DFT results

GdCd4O(BO3)3 (Cm) by r2SCAN+rVV10 => formation energy from the elements -2.3 eV/atom
Ba₄Ru₃O₁₀ (Cmce) by B3LYP => formation energy from the elements -2.1 eV/atom
alamosite (PbSiO₃) by rVV10 => formation energy from the elements -2.3 eV/atom; vs experimental value: formation enthalpy -273.83 kcal/mol (alamosite)
BaMn₂Sb₂ (I4/mmm) by MS2 => formation energy from the elements -0.5 eV/atom